Computed values

We ran PBE on a neutral Mg vacancy in MgCdZn2Te4 (P-4m2) (32-atom cell) and found that its average outward displacement of the defect's nearest neighbors is -0.158 Å and its largest displacement magnitude among host-lattice atoms is 0.158 Å.

When a neutral Ru-on-Ir antisite in RuIrO4 (Cmmm) (under -1.5% of biaxial strain in the (100) plane ({110} on the underlying tetragonal axes), 24-atom cell) is calculated with PBEsol, the average outward displacement of the defect's nearest neighbors is -0.015 Å and the largest displacement magnitude among host-lattice atoms is 0.021 Å.

When a neutral vacancy on the Se sublattice (VSe) (site 4 of 4) in ordered W0.75Mo0.25Se2 (P-6m2, hexagonal) (36-atom cell) is calculated with PBE+D3(BJ), the average outward displacement of the defect's nearest neighbors is -0.018 Å and the largest displacement magnitude among host-lattice atoms is 0.048 Å.

We ran rev-vdW-DF2 on a neutral Se vacancy (site 1 of 4) in TaMo3S4Se4 (P3m1) (36-atom cell) and found that its average outward displacement of the defect's nearest neighbors is -0.013 Å and its largest displacement magnitude among host-lattice atoms is 0.049 Å.